{"compound": "bare Ru(0001)", "system": "reaction C2H3O2* + H2 → AcOH + H* at a full inhibitor layer of acetic acid (bound by AcOH → C2H3O2* + ½ H2; 7.6 per nm²), 1.57 nm² cell, gas at 10 Pa", "method": "transition-state theory on r²SCAN+rVV10", "remark": "this method missed its lab check on layers' densities and losses; includes a rearrangement of the surface", "log10 of the net rate per site in s⁻¹, ignoring competing reactions (150 °C)": -13.4, "log10 of the net rate per site in s⁻¹, ignoring competing reactions (250 °C)": -10.0, "log10 of the net rate per site in s⁻¹, ignoring competing reactions (350 °C)": -8.0, "log10 of the net rate per site in s⁻¹, ignoring competing reactions (450 °C)": -6.5}